Computed values

formula, method, shortest distance to an Ti atom at the transition state of the lowest-barrier hop [Å], "adatom height at the transition state of the easiest hop, relative to the clean surface's outermost atom [Å]", "abs(μ_spin) on the adatom (Hirshfeld, easiest-hop saddle) [μ_B]"
isolated aluminum adatom on the (0001) surface of titanium subjected to 1.5% tensile biaxial strain, PBEsol, 2.50, 1.95, 0.01